First-principles data

Au₂CoTe₅ (space group P2₁/m) was studied in r²SCAN+rVV10, where its net spin moment equals 0.00 μB per atom. Within DFT-r2SCAN, NbCrC2 (space group R-3m) is found to have a net spin moment of 0.00 μB per atom. Within r²SCAN+U, MgY₂SiO₆ (space group P2₁/c) is found to have a net spin moment of 0.00 μB per atom. BiCoGeO5 (space group P212121) was studied in r²SCAN+U+rVV10, where its net spin moment equals 0.00 μB per atom. CaMgTe2 (space group R-3m) was studied in r²SCANh, where its net spin moment equals 0.00 μB per atom. Pb₂F₃ (space group P6₃/mmc) was studied in r²SCAN+rVV10, where its net spin moment equals 0.00 μB per atom. VIn₃Fe₂O₉ (space group P6₃mc) was studied in r²SCAN+U, where its net spin moment equals 0.00 μB per atom. Within DFT-r2SCAN, Ca₅Si₂ (space group Pbam) is found to have a net spin moment of 0.00 μB per atom. Within DFT-r2SCAN, Ga₄CoLi₁₁ (space group P4̄3m) (remark: the magnetic order is undecided) is found to have a net spin moment of 0.11 μB per atom. Zn₂PtSc (space group Fm3̄m) was studied in DFT-r2SCAN, where its net spin moment equals 0.00 μB per atom. Mn₄H₃ (space group P4̄2m) was studied in DFT-r2SCAN, where its net spin moment equals 0.00 μB per atom. Cu₅Li₄O₁₀ (space group C2/m) was studied in DFT-r2SCAN, where its net spin moment equals 0.00 μB per atom.